β-ZrF4(100) with one additional formula unit of ZrF4, reaction Zr* + 4 F* + H2O(g) → ZrF3(OH)(g) + HF(g) at the added Zr atom (originally bonded to 6 F), 1.54 nm² slab cell by r2SCAN+rVV10 (remark: this method missed its lab check on which materials etch) -> overall reaction energy per removed atom 2.56 eV